Computed values

## NaCuSi3S7 (P31)
DFT (r2SCAN) results
formation energy: -0.73 eV/atom

## cubic NaBr (100) on a tetragonal AlInP2 (001) [zincblende (100)] substrate, fit 3
r²SCAN+rVV10 results
work of separation: 0.514 J/m²
shortest distance across: 3.00 Å
interface dipole: -0.572 eV

## LaBN2 (R-3c)
DFT (r2SCAN) results
density: 5.66 g/cm³
energy above competing phases: 16 meV/atom
cohesive energy: 6.47 eV/atom

## hexagonal Ru (10-10) on a tetragonal TaRu (111) substrate
r²SCAN+rVV10 results
work of separation: 5.22 J/m²
shortest distance across: 2.45 Å
contact potential: 0.314 eV